Relaxed structures from a DFT study of Ni on Si's site at the C core of the basal 90° Shockley partial in SiC (P63mc)

They can include metastable forms and reference structures, such as a clean host or a free molecule. Learned potentials proposed many of the starting structures, and made any amorphous part.

The defect in the dipole's cell (C448NiSi447, charge +2, net moment 2 μB), relaxed in r2SCAN:
896
Lattice="19.5304 -20.1947 -1.4829 17.7455 20.1947 1.5496 0 0 12.3107" pbc="T T T"
C 7.024 -2.963 -0.072
Si 5.339 -2.251 -0.093
C 19.101 -17.969 -0.032
Si 20.899 -17.343 -0.031
C 20.982 -15.451 -0.008
C 15.688 -15.424 -0.013
Si 17.463 -14.799 -0.007
Si 22.774 -14.825 -0.001
C 17.499 -12.908 0.014
C 22.814 -12.921 0.024
Si 15.737 -12.275 0.014
Si 21.041 -12.286 0.022
Si 26.388 -12.313 0.046
C 10.429 -10.414 0.024
C 15.737 -10.397 0.032
C 21.052 -10.391 0.04
Si 13.965 -9.78 0.032
Si 19.273 -9.76 0.04
Si 24.619 -9.748 0.049
C 8.649 -7.951 0.006
C 13.943 -7.902 0.05
Si 10.422 -7.363 0.036
C 31.812 -5.316 0.028
Si 6.939 -4.85 -0.027
Si 28.179 -4.585 0.035
C 33.732 -2.81 -0.005
C 28.168 -2.608 0.001
Si 31.963 -2.155 -0.021
C 26.399 -10.397 0.052
C 19.251 -7.864 0.059
C 24.615 -7.831 0.064
C 29.973 -7.826 0.051
Si 15.699 -7.262 0.057
Si 21.023 -7.232 0.064
Si 26.399 -7.182 0.065
C 10.416 -5.512 0.059
C 15.648 -5.379 0.08
C 20.969 -5.339 0.085
C 26.383 -5.258 0.079
Si 12.149 -4.835 0.076
Si 17.396 -4.73 0.086
Si 22.738 -4.695 0.093
C 12.098 -2.952 0.117
C 17.282 -2.837 0.108
C 22.624 -2.799 0.122
Si 10.347 -2.448 0.145
Si 15.489 -2.223 0.116
Si 20.795 -2.189 0.115
Si 26.232 -2.087 0.129
C 15.264 -0.338 0.138
C 20.582 -0.304 0.134
Si 18.771 0.323 0.123
Si 13.435 0.274 0.18
Si 24.047 0.376 0.188
C 25.862 -0.221 0.299
C 9.883 -0.591 0.443
C 8.424 -0.549 1.115
C 29.598 -0.198 1.304
C 2.937 -0.317 1.417
Si 4.762 0.299 1.372
Si 31.41 0.395 1.431
C 4.938 2.186 1.435
Si 6.772 2.776 1.441
Si 18.244 -17.331 1.509
C 23.656 -15.471 1.534
C 18.327 -15.441 1.529
Si 14.834 -14.774 1.529
Si 20.109 -14.811 1.534
C 14.857 -12.893 1.55
Si 7.767 -7.354 1.539
C 7.783 -5.494 1.524
C 4.44 -2.873 1.453
C 30.994 -2.758 1.531
Si 7.908 -2.399 1.457
Si 2.713 -2.214 1.455
Si 34.667 -2.187 1.527
Si 29.203 -2.064 1.502
C 34.873 -0.291 1.492
Si 36.682 0.335 1.504
C 31.583 2.277 1.501
Si 33.361 2.886 1.514
Si 28.168 3.026 1.526
C 6.82 4.677 1.497
C 28.179 4.869 1.541
Si 29.949 5.455 1.54
Si 10.43 10.437 1.543
C 15.8 12.31 1.531
C 21.102 12.286 1.536
Si 17.585 12.931 1.528
Si 22.873 12.888 1.537
Si 12.242 12.973 1.528
C 17.645 14.826 1.508
C 22.913 14.77 1.515
Si 14.098 15.484 1.504
Si 19.435 15.452 1.504
C 19.555 17.351 1.474
Si 17.81 17.996 1.474
C 20.151 -12.913 1.556
C 25.488 -12.945 1.578
Si 13.093 -12.27 1.551
Si 18.383 -12.282 1.556
Si 23.711 -12.294 1.568
C 13.088 -10.405 1.567
C 18.389 -10.394 1.575
C 23.725 -10.39 1.584
Si 11.314 -9.807 1.566
Si 16.615 -9.765 1.575
Si 21.942 -9.755 1.583
Si 27.291 -9.749 1.594
C 11.303 -7.945 1.577
C 16.589 -7.876 1.594
C 21.928 -7.851 1.6
C 27.296 -7.82 1.601
Si 13.057 -7.302 1.591
Si 18.353 -7.244 1.6
Si 23.707 -7.212 1.606
Si 29.08 -7.175 1.589
C 13.022 -5.427 1.617
C 18.296 -5.356 1.622
C 23.666 -5.311 1.625
C 29.092 -5.239 1.576
Si 9.547 -4.934 1.6
Si 14.76 -4.761 1.623
Si 20.055 -4.715 1.628
Si 25.445 -4.651 1.629
Si 30.923 -4.664 1.563
C 10.48 2.129 1.636
C 15.937 2.199 1.644
C 21.252 2.23 1.642
C 26.434 2.389 1.637
Si 12.295 2.747 1.637
Si 17.701 2.837 1.635
Si 22.986 2.881 1.642
C 12.231 4.664 1.599
C 17.614 4.725 1.608
C 22.922 4.762 1.609
Si 8.626 5.292 1.561
Si 14.019 5.327 1.599
Si 19.378 5.366 1.605
Si 24.663 5.434 1.595
C 8.635 7.221 1.555
C 13.99 7.236 1.577
C 19.339 7.258 1.582
C 24.644 7.302 1.577
C 29.954 7.321 1.559
Si 12.204 7.864 1.568
Si 17.558 7.88 1.577
Si 22.868 7.896 1.579
Si 28.181 7.923 1.563
C 12.207 9.778 1.55
C 17.551 9.771 1.557
C 22.857 9.768 1.563
Si 15.776 10.407 1.551
Si 21.089 10.398 1.556
Si 26.397 10.38 1.566
C 9.566 -3.098 1.657
C 14.66 -2.873 1.651
C 19.936 -2.821 1.651
C 25.355 -2.747 1.665
Si 12.881 -2.277 1.661
Si 18.127 -2.203 1.65
Si 23.489 -2.162 1.665
C 12.588 -0.415 1.709
C 17.92 -0.317 1.664
C 23.231 -0.28 1.715
Si 16.102 0.307 1.672
Si 21.42 0.34 1.676
Si 26.613 0.549 1.872
Ni 10.615 0.13 1.985
Si 7.47 0.226 2.77
Si 28.843 0.556 2.816
C 5.624 -0.361 2.886
C 19.101 -17.97 3.046
Si 20.899 -17.343 3.047
Si 6.935 -4.858 3.047
C 7.015 -2.977 2.996
Si 5.33 -2.258 2.98
C 32.224 -0.264 2.982
Si 2.072 0.323 2.964
Si 34.033 0.352 3.026
C 7.674 2.102 2.977
C 2.239 2.213 2.986
C 29.008 2.395 3.044
Si 4.051 2.83 2.982
Si 30.769 2.95 3.047
Si 5.927 5.336 3.037
C 14.975 14.842 3.046
C 20.291 14.809 3.047
Si 22.07 15.422 3.044
Si 16.778 15.465 3.042
C 16.894 17.365 3.017
C 20.982 -15.451 3.069
C 15.688 -15.424 3.065
Si 17.463 -14.8 3.071
Si 22.774 -14.825 3.077
C 17.499 -12.908 3.091
C 22.814 -12.921 3.101
Si 15.737 -12.275 3.092
Si 21.041 -12.286 3.099
Si 26.388 -12.313 3.124
C 10.429 -10.414 3.102
C 15.737 -10.397 3.11
C 21.052 -10.391 3.118
C 26.399 -10.397 3.129
Si 13.964 -9.78 3.11
Si 19.273 -9.76 3.118
Si 24.619 -9.749 3.127
C 8.649 -7.949 3.084
C 13.942 -7.901 3.128
C 19.251 -7.864 3.136
C 24.615 -7.831 3.141
C 29.973 -7.826 3.129
Si 10.423 -7.361 3.116
Si 15.699 -7.261 3.137
Si 21.023 -7.232 3.142
Si 26.399 -7.182 3.143
C 10.416 -5.508 3.139
C 31.812 -5.316 3.105
Si 28.179 -4.585 3.113
C 33.732 -2.81 3.072
C 28.169 -2.608 3.078
Si 31.964 -2.155 3.057
C 34.202 2.24 3.051
Si 9.534 2.689 3.139
C 9.524 4.628 3.119
C 14.932 4.706 3.145
C 20.276 4.737 3.148
C 25.547 4.833 3.135
C 30.812 4.818 3.073
Si 11.319 5.295 3.129
Si 16.708 5.352 3.141
Si 22.029 5.384 3.143
Si 27.301 5.47 3.091
C 11.31 7.218 3.108
C 16.67 7.25 3.119
C 21.996 7.269 3.121
C 27.296 7.328 3.1
Si 9.531 7.866 3.095
Si 14.884 7.872 3.113
Si 20.219 7.884 3.118
Si 25.52 7.915 3.112
C 9.537 9.788 3.083
C 14.882 9.772 3.092
C 20.208 9.769 3.098
C 25.512 9.775 3.106
Si 13.105 10.416 3.086
Si 18.438 10.404 3.092
Si 23.737 10.386 3.099
C 13.127 12.329 3.07
C 18.458 12.3 3.071
C 23.74 12.261 3.081
Si 14.92 12.944 3.066
Si 20.234 12.918 3.07
C 15.646 -5.378 3.16
C 20.969 -5.339 3.163
C 26.383 -5.258 3.157
Si 12.143 -4.822 3.158
Si 17.394 -4.729 3.164
Si 22.738 -4.695 3.17
C 12.08 -2.927 3.2
C 17.276 -2.835 3.187
C 22.623 -2.799 3.199
Si 10.323 -2.41 3.198
Si 15.479 -2.222 3.192
Si 20.794 -2.189 3.193
Si 26.232 -2.087 3.207
C 15.234 -0.338 3.213
C 20.581 -0.304 3.211
Si 13.383 0.278 3.245
Si 18.769 0.323 3.2
C 13.234 2.166 3.189
C 18.606 2.214 3.178
C 23.87 2.262 3.187
Si 15.015 2.814 3.175
Si 20.357 2.853 3.176
Si 25.57 2.975 3.174
Si 24.048 0.376 3.266
C 25.862 -0.221 3.377
C 9.728 -0.589 3.701
C 8.282 -0.571 4.219
C 29.601 -0.198 4.382
C 4.439 -2.874 4.531
Si 7.866 -2.417 4.537
Si 2.711 -2.215 4.533
C 2.931 -0.318 4.495
Si 4.752 0.297 4.458
Si 31.411 0.394 4.509
C 4.933 2.184 4.515
Si 6.765 2.774 4.527
C 18.005 19.892 4.524
Si 18.245 -17.331 4.587
C 23.655 -15.47 4.612
C 18.327 -15.441 4.607
Si 14.834 -14.774 4.607
Si 20.109 -14.811 4.612
C 14.857 -12.893 4.628
C 20.151 -12.913 4.634
Si 13.092 -12.27 4.629
Si 18.383 -12.282 4.634
Si 23.711 -12.294 4.646
C 13.088 -10.405 4.645
Si 11.314 -9.806 4.644
Si 7.769 -7.35 4.618
C 7.784 -5.486 4.602
Si 30.923 -4.664 4.641
C 30.995 -2.758 4.609
Si 34.667 -2.187 4.605
Si 29.204 -2.064 4.579
C 34.873 -0.291 4.569
Si 36.682 0.335 4.581
C 31.584 2.277 4.578
Si 33.362 2.886 4.592
Si 28.168 3.026 4.605
C 6.817 4.677 4.574
C 28.179 4.87 4.619
Si 8.624 5.291 4.641
Si 29.949 5.455 4.617
C 8.635 7.22 4.633
C 29.954 7.321 4.637
Si 12.204 7.864 4.646
Si 28.18 7.924 4.641
C 12.207 9.777 4.627
C 17.551 9.771 4.634
C 22.857 9.768 4.641
Si 10.43 10.437 4.621
Si 15.776 10.407 4.628
Si 21.088 10.397 4.634
Si 26.398 10.381 4.644
C 15.8 12.31 4.608
C 21.101 12.285 4.613
Si 17.584 12.931 4.606
Si 22.871 12.886 4.615
Si 12.242 12.973 4.606
C 17.644 14.826 4.585
C 22.911 14.766 4.592
Si 14.098 15.484 4.582
Si 19.434 15.451 4.581
C 19.555 17.351 4.551
Si 17.809 17.995 4.551
C 25.487 -12.945 4.656
C 18.389 -10.394 4.652
C 23.725 -10.389 4.661
Si 16.615 -9.765 4.653
Si 21.942 -9.755 4.661
Si 27.291 -9.748 4.672
C 11.303 -7.943 4.655
C 16.589 -7.876 4.672
C 21.928 -7.851 4.678
C 27.296 -7.82 4.678
Si 13.056 -7.299 4.668
Si 18.353 -7.244 4.678
Si 23.707 -7.212 4.683
Si 29.08 -7.175 4.667
C 13.019 -5.422 4.693
C 18.296 -5.355 4.699
C 23.666 -5.311 4.703
C 29.092 -5.238 4.654
Si 9.551 -4.917 4.678
Si 14.754 -4.753 4.702
Si 20.054 -4.715 4.705
Si 25.445 -4.65 4.706
C 9.559 -3.065 4.74
C 14.647 -2.858 4.731
C 19.935 -2.82 4.728
C 25.355 -2.747 4.743
Si 18.125 -2.202 4.726
Si 23.489 -2.161 4.742
C 17.914 -0.317 4.737
Si 16.094 0.309 4.746
C 10.502 2.102 4.731
C 15.934 2.2 4.719
C 21.252 2.23 4.719
C 26.434 2.389 4.715
Si 12.306 2.778 4.718
Si 17.7 2.837 4.712
Si 22.986 2.881 4.72
C 12.235 4.674 4.679
C 17.614 4.725 4.685
C 22.922 4.762 4.686
Si 14.021 5.333 4.678
Si 19.378 5.366 4.682
Si 24.663 5.434 4.673
C 13.992 7.239 4.655
C 19.339 7.258 4.66
C 24.644 7.302 4.655
Si 17.558 7.88 4.655
Si 22.868 7.896 4.657
Si 12.864 -2.261 4.752
C 12.55 -0.378 4.827
C 23.23 -0.28 4.792
Si 21.42 0.34 4.753
Si 10.714 0.229 5.009
Si 26.614 0.549 4.952
Si 7.454 0.219 5.855
Si 28.842 0.555 5.893
C 5.609 -0.36 5.972
Si 2.07 0.323 6.044
C 19.101 -17.97 6.124
Si 20.899 -17.344 6.125
C 20.982 -15.451 6.148
C 15.688 -15.424 6.142
Si 17.463 -14.8 6.148
Si 6.931 -4.86 6.13
C 7.005 -2.986 6.085
C 33.733 -2.81 6.15
Si 5.325 -2.257 6.064
Si 31.964 -2.155 6.135
C 32.226 -0.264 6.06
Si 34.034 0.352 6.104
C 7.676 2.108 6.053
C 2.238 2.213 6.064
C 34.203 2.24 6.128
C 29.009 2.395 6.122
Si 4.049 2.83 6.062
Si 30.77 2.95 6.125
Si 5.926 5.336 6.115
C 13.127 12.329 6.147
C 18.458 12.3 6.148
Si 14.92 12.944 6.143
Si 20.233 12.918 6.148
C 14.975 14.842 6.124
C 20.29 14.809 6.125
Si 22.069 15.42 6.123
Si 16.778 15.465 6.12
C 16.894 17.364 6.095
Si 22.774 -14.825 6.155
C 17.499 -12.908 6.169
C 22.814 -12.921 6.179
Si 15.737 -12.275 6.17
Si 21.041 -12.285 6.177
Si 26.388 -12.312 6.202
C 10.429 -10.414 6.179
C 15.736 -10.396 6.188
C 21.052 -10.391 6.195
C 26.399 -10.396 6.207
Si 13.964 -9.779 6.187
Si 19.273 -9.76 6.195
Si 24.618 -9.748 6.204
C 8.649 -7.948 6.162
C 13.942 -7.899 6.204
C 19.251 -7.863 6.214
C 24.615 -7.831 6.219
C 29.973 -7.826 6.206
Si 10.421 -7.356 6.193
Si 15.698 -7.26 6.213
Si 21.023 -7.232 6.22
Si 26.399 -7.181 6.221
C 10.414 -5.502 6.216
C 15.645 -5.375 6.236
C 20.969 -5.339 6.24
C 26.383 -5.258 6.234
C 31.812 -5.316 6.183
Si 12.143 -4.819 6.238
Si 17.394 -4.728 6.241
Si 22.738 -4.695 6.247
Si 28.179 -4.584 6.191
C 28.169 -2.607 6.156
Si 9.537 2.705 6.226
C 9.524 4.63 6.199
C 14.935 4.71 6.223
C 20.276 4.738 6.226
C 25.547 4.833 6.212
C 30.812 4.818 6.151
Si 11.32 5.3 6.209
Si 16.71 5.354 6.219
Si 22.029 5.384 6.221
Si 27.301 5.47 6.169
C 11.31 7.221 6.187
C 16.671 7.252 6.197
C 21.996 7.269 6.199
C 27.295 7.328 6.178
Si 9.53 7.867 6.172
Si 14.885 7.873 6.191
Si 20.219 7.884 6.195
Si 25.52 7.915 6.19
C 9.537 9.789 6.16
C 14.882 9.773 6.17
C 20.208 9.768 6.176
C 25.512 9.775 6.184
Si 13.105 10.416 6.164
Si 18.438 10.404 6.17
Si 23.738 10.387 6.177
C 23.742 12.263 6.159
C 12.084 -2.932 6.283
C 17.276 -2.835 6.264
C 22.623 -2.799 6.276
Si 10.327 -2.4 6.319
Si 15.481 -2.22 6.272
Si 20.794 -2.189 6.269
Si 26.231 -2.087 6.285
C 15.246 -0.335 6.296
C 20.58 -0.304 6.287
Si 13.423 0.281 6.341
Si 18.768 0.324 6.275
Si 24.048 0.376 6.344
C 13.242 2.171 6.269
C 18.605 2.215 6.254
C 23.87 2.262 6.265
Si 15.02 2.819 6.255
Si 20.357 2.853 6.253
Si 25.57 2.975 6.251
C 25.86 -0.222 6.455
C 9.886 -0.57 6.638
C 8.322 -0.562 7.256
C 29.603 -0.198 7.459
Si 4.748 0.297 7.536
C 4.435 -2.875 7.612
Si 7.891 -2.395 7.605
Si 2.71 -2.214 7.613
C 2.928 -0.317 7.576
C 34.874 -0.292 7.648
Si 31.411 0.394 7.586
C 4.934 2.185 7.592
Si 6.77 2.776 7.602
C 19.554 17.35 7.629
Si 17.809 17.995 7.629
C 18.004 19.892 7.603
Si 18.244 -17.331 7.665
C 23.655 -15.47 7.691
C 18.327 -15.441 7.684
Si 14.834 -14.774 7.684
Si 20.109 -14.81 7.69
C 14.857 -12.893 7.705
C 20.151 -12.913 7.712
C 25.487 -12.944 7.733
Si 13.092 -12.27 7.706
Si 18.383 -12.282 7.712
Si 23.711 -12.293 7.724
C 13.088 -10.405 7.722
C 18.389 -10.394 7.73
C 23.725 -10.389 7.739
Si 11.314 -9.806 7.721
Si 16.615 -9.765 7.73
Si 21.942 -9.755 7.738
Si 27.291 -9.748 7.749
C 11.303 -7.943 7.731
C 16.589 -7.875 7.749
Si 7.767 -7.351 7.696
Si 13.056 -7.299 7.745
Si 29.08 -7.175 7.744
C 7.781 -5.493 7.681
C 29.092 -5.238 7.731
Si 30.923 -4.664 7.719
C 30.995 -2.758 7.686
Si 34.667 -2.187 7.683
Si 29.204 -2.063 7.657
Si 36.683 0.335 7.661
C 31.584 2.277 7.656
Si 33.362 2.886 7.669
Si 28.168 3.026 7.682
C 6.817 4.68 7.653
C 28.179 4.87 7.697
Si 8.624 5.294 7.718
Si 29.949 5.455 7.695
C 8.635 7.222 7.711
C 13.992 7.24 7.732
C 19.34 7.258 7.737
C 24.644 7.302 7.733
C 29.954 7.321 7.714
Si 12.205 7.866 7.724
Si 17.559 7.88 7.732
Si 22.868 7.896 7.734
Si 28.18 7.924 7.718
C 12.207 9.779 7.705
C 17.551 9.772 7.712
C 22.857 9.768 7.718
Si 10.43 10.438 7.698
Si 15.776 10.408 7.706
Si 21.088 10.397 7.712
Si 26.398 10.381 7.722
C 15.8 12.311 7.686
C 21.1 12.284 7.691
Si 17.584 12.931 7.684
Si 22.87 12.885 7.693
Si 12.242 12.973 7.683
C 17.644 14.826 7.663
C 22.907 14.763 7.67
Si 14.099 15.484 7.659
Si 19.434 15.451 7.659
C 21.928 -7.851 7.756
C 27.296 -7.819 7.756
Si 18.354 -7.243 7.755
Si 23.707 -7.211 7.761
C 13.021 -5.425 7.771
C 18.296 -5.355 7.776
C 23.666 -5.31 7.78
Si 9.544 -4.918 7.759
Si 14.756 -4.754 7.78
Si 20.055 -4.715 7.783
Si 25.445 -4.65 7.784
C 9.56 -3.084 7.824
C 14.653 -2.86 7.81
C 19.936 -2.821 7.805
C 25.355 -2.747 7.82
Si 12.873 -2.261 7.831
Si 18.127 -2.203 7.804
Si 23.489 -2.161 7.82
C 17.921 -0.317 7.816
Si 16.106 0.31 7.826
Si 21.42 0.34 7.83
C 10.51 2.091 7.807
C 15.938 2.201 7.798
C 21.251 2.23 7.797
C 26.434 2.389 7.792
Si 12.307 2.776 7.799
Si 17.702 2.838 7.79
Si 22.986 2.881 7.797
C 12.237 4.674 7.757
C 17.615 4.726 7.763
C 22.922 4.762 7.764
Si 14.022 5.334 7.756
Si 19.379 5.366 7.76
Si 24.663 5.434 7.75
C 12.577 -0.376 7.911
C 23.229 -0.28 7.869
Si 26.614 0.548 8.028
Si 10.715 0.199 8.065
Si 7.488 0.216 8.914
C 5.624 -0.358 9.04
Si 28.841 0.555 8.968
Si 5.333 -2.253 9.137
C 32.225 -0.264 9.138
Si 2.074 0.323 9.124
C 7.684 2.109 9.127
C 2.239 2.213 9.143
Si 4.051 2.83 9.139
C 19.101 -17.969 9.202
Si 20.899 -17.343 9.203
C 20.982 -15.451 9.225
C 15.688 -15.424 9.22
Si 17.463 -14.799 9.226
Si 22.774 -14.824 9.232
C 17.499 -12.908 9.247
Si 15.737 -12.275 9.247
C 8.649 -7.95 9.24
Si 6.934 -4.853 9.204
C 7.013 -2.975 9.156
C 33.732 -2.81 9.228
C 28.168 -2.607 9.234
Si 31.964 -2.155 9.212
Si 34.034 0.352 9.182
C 34.202 2.24 9.206
C 29.009 2.395 9.199
Si 30.769 2.949 9.202
C 30.812 4.818 9.229
Si 5.926 5.338 9.192
Si 27.301 5.47 9.246
Si 9.531 7.869 9.249
C 9.537 9.79 9.238
C 14.882 9.773 9.248
Si 13.105 10.417 9.242
Si 18.438 10.404 9.248
C 13.127 12.329 9.225
C 18.458 12.3 9.226
C 23.74 12.261 9.237
Si 14.92 12.944 9.221
Si 20.233 12.918 9.225
C 14.975 14.842 9.202
C 20.289 14.808 9.203
Si 22.068 15.421 9.201
Si 16.778 15.465 9.198
C 16.894 17.365 9.174
C 22.814 -12.921 9.257
Si 21.041 -12.285 9.255
Si 26.387 -12.312 9.279
C 10.429 -10.414 9.256
C 15.737 -10.397 9.265
C 21.052 -10.391 9.273
C 26.398 -10.396 9.285
Si 13.965 -9.78 9.265
Si 19.273 -9.76 9.273
Si 24.618 -9.748 9.282
C 13.943 -7.902 9.281
C 19.251 -7.864 9.291
C 24.615 -7.831 9.297
C 29.973 -7.826 9.284
Si 10.422 -7.359 9.27
Si 15.699 -7.261 9.29
Si 21.023 -7.232 9.297
Si 26.399 -7.181 9.298
C 10.415 -5.507 9.294
C 15.647 -5.376 9.313
C 20.969 -5.339 9.317
C 26.383 -5.258 9.312
C 31.812 -5.316 9.261
Si 12.143 -4.823 9.313
Si 17.396 -4.729 9.319
Si 22.738 -4.695 9.325
Si 28.179 -4.584 9.268
C 17.281 -2.836 9.341
Si 15.488 -2.221 9.349
Si 20.795 -2.189 9.347
C 13.247 2.172 9.348
C 18.607 2.215 9.333
C 23.869 2.262 9.342
Si 9.544 2.703 9.296
Si 15.023 2.821 9.333
Si 20.357 2.853 9.331
Si 25.57 2.975 9.328
C 9.527 4.631 9.274
C 14.937 4.711 9.3
C 20.277 4.738 9.304
C 25.547 4.833 9.29
Si 11.322 5.301 9.286
Si 16.711 5.355 9.297
Si 22.03 5.384 9.299
C 11.31 7.222 9.264
C 16.672 7.252 9.274
C 21.996 7.269 9.276
C 27.295 7.328 9.255
Si 14.886 7.874 9.268
Si 20.219 7.884 9.273
Si 25.52 7.915 9.268
C 20.208 9.768 9.254
C 25.512 9.775 9.261
Si 23.737 10.387 9.255
C 12.088 -2.936 9.358
C 22.624 -2.799 9.354
Si 10.33 -2.406 9.39
Si 26.231 -2.087 9.362
C 15.259 -0.335 9.375
C 20.582 -0.304 9.365
Si 13.438 0.282 9.418
Si 18.772 0.324 9.354
Si 24.047 0.376 9.421
C 25.859 -0.221 9.532
C 9.904 -0.571 9.711
C 8.325 -0.552 10.339
C 29.6 -0.198 10.537
Si 4.772 0.297 10.611
Si 18.244 -17.33 10.742
C 4.443 -2.871 10.69
Si 7.894 -2.387 10.678
Si 2.715 -2.213 10.691
Si 29.203 -2.064 10.734
C 2.942 -0.317 10.656
C 34.873 -0.291 10.726
Si 36.682 0.335 10.738
Si 31.41 0.394 10.663
C 4.939 2.185 10.67
C 31.584 2.277 10.734
Si 6.773 2.777 10.673
Si 33.361 2.886 10.747
C 6.819 4.68 10.729
C 17.645 14.826 10.741
C 22.91 14.766 10.748
Si 14.099 15.484 10.737
Si 19.435 15.452 10.738
C 19.555 17.351 10.709
Si 17.81 17.995 10.708
C 18.006 19.892 10.683
C 23.656 -15.47 10.767
C 18.327 -15.441 10.762
Si 14.834 -14.774 10.762
Si 20.109 -14.81 10.767
C 14.857 -12.893 10.783
C 20.151 -12.913 10.789
C 25.488 -12.945 10.811
Si 13.093 -12.27 10.784
Si 18.383 -12.282 10.789
Si 23.711 -12.294 10.801
C 13.089 -10.405 10.8
C 18.389 -10.394 10.808
C 23.725 -10.389 10.817
Si 11.315 -9.808 10.798
Si 16.615 -9.766 10.808
Si 21.942 -9.755 10.816
Si 27.291 -9.748 10.827
C 11.304 -7.946 10.808
C 16.59 -7.876 10.826
C 21.928 -7.851 10.833
C 27.296 -7.82 10.834
Si 7.766 -7.351 10.773
Si 13.058 -7.304 10.822
Si 18.354 -7.244 10.833
Si 23.706 -7.211 10.839
Si 29.08 -7.175 10.822
C 7.781 -5.491 10.758
C 13.024 -5.43 10.845
C 29.092 -5.238 10.809
Si 9.544 -4.925 10.833
Si 30.923 -4.664 10.796
C 30.995 -2.758 10.764
Si 34.667 -2.187 10.761
Si 28.168 3.026 10.759
C 12.239 4.676 10.834
C 17.615 4.726 10.841
C 22.922 4.762 10.842
C 28.179 4.87 10.774
Si 8.624 5.296 10.791
Si 14.023 5.334 10.833
Si 19.379 5.366 10.838
Si 24.663 5.434 10.828
Si 29.949 5.455 10.772
C 8.635 7.223 10.787
C 13.993 7.24 10.81
C 19.34 7.258 10.815
C 24.644 7.302 10.81
C 29.954 7.321 10.792
Si 12.205 7.866 10.801
Si 17.558 7.88 10.811
Si 22.868 7.896 10.812
Si 28.18 7.924 10.795
C 12.207 9.779 10.783
C 17.551 9.772 10.79
C 22.857 9.768 10.796
Si 10.43 10.438 10.776
Si 15.776 10.407 10.784
Si 21.088 10.397 10.79
Si 26.398 10.381 10.799
C 15.8 12.31 10.764
C 21.1 12.285 10.768
Si 17.584 12.931 10.762
Si 22.871 12.887 10.77
Si 12.242 12.973 10.761
C 18.297 -5.356 10.854
C 23.666 -5.311 10.858
Si 14.758 -4.757 10.856
Si 20.056 -4.715 10.861
Si 25.445 -4.65 10.862
C 9.559 -3.089 10.896
C 14.658 -2.863 10.885
C 19.938 -2.821 10.883
C 25.355 -2.747 10.898
Si 12.88 -2.267 10.901
Si 18.13 -2.203 10.882
Si 23.489 -2.162 10.898
C 17.926 -0.317 10.895
C 23.23 -0.28 10.948
Si 16.113 0.309 10.904
Si 21.42 0.34 10.909
C 10.514 2.094 10.881
C 15.94 2.201 10.876
C 21.251 2.229 10.875
C 26.434 2.389 10.869
Si 12.312 2.778 10.876
Si 17.703 2.838 10.868
Si 22.986 2.881 10.875
C 12.589 -0.381 10.981
Si 10.751 0.212 11.122
Si 26.612 0.549 11.104
Si 7.526 0.234 11.988
Si 28.842 0.555 12.047
C 5.654 -0.358 12.129
C 32.224 -0.264 12.215
Si 2.074 0.324 12.198
C 7.687 2.116 12.204
C 2.24 2.214 12.219
Si 4.052 2.83 12.214
Si 34.033 0.352 12.259
C 34.202 2.24 12.284
C 29.008 2.395 12.277
Si 30.769 2.95 12.279
C 9.526 4.638 12.347
C 30.812 4.818 12.306
Si 5.928 5.336 12.269
Si 27.301 5.47 12.324
C 11.311 7.221 12.342
C 27.296 7.328 12.333
Si 9.531 7.867 12.327
Si 14.885 7.872 12.346
Si 25.52 7.914 12.345
C 9.537 9.789 12.316
C 14.882 9.772 12.326
C 20.208 9.769 12.332
C 25.511 9.774 12.339
Si 13.105 10.416 12.32
Si 18.438 10.404 12.325
Si 23.737 10.387 12.332
C 13.127 12.329 12.303
C 18.458 12.301 12.304
C 23.74 12.261 12.314
Si 14.92 12.944 12.299
Si 20.234 12.919 12.303
C 14.975 14.842 12.28
C 20.291 14.81 12.281
Si 22.071 15.423 12.279
Si 16.778 15.465 12.276
C 16.893 17.364 12.251
C 13.247 2.165 12.424
C 18.607 2.214 12.411
C 23.87 2.262 12.42
Si 9.54 2.709 12.366
Si 15.021 2.817 12.411
Si 20.357 2.853 12.409
Si 25.57 2.975 12.406
C 14.935 4.708 12.378
C 20.276 4.738 12.382
C 25.547 4.833 12.368
Si 11.321 5.3 12.363
Si 16.71 5.353 12.375
Si 22.03 5.384 12.377
C 16.671 7.251 12.352
C 21.996 7.269 12.354
Si 20.219 7.885 12.351
C 18.007 19.892 13.759
